Crystal & Symmetry & Case & Method & d(C–Zr) to the closest Zr atom [Å] & Spring constant for stretching between carbon and the closest zirconium atom [eV/Å²] & Distance between C and its 2nd closest neighboring Zr atom [Å] & Bond-stretching force constant between carbon and its 2nd closest zirconium atom [eV/Å²] & 3rd shortest C–Zr interatomic distance [Å] & C–Zr stretching force constant for the 3rd nearest Zr atom [eV/Å²] \\
\hline
monoclinic ZrO2 & P21/c & C on O's site, threefold O site, charge -2 & DFT (r2SCAN) & 2.03 & 13.9 & 2.04 & 12.2 & 2.10 & 8.4 \\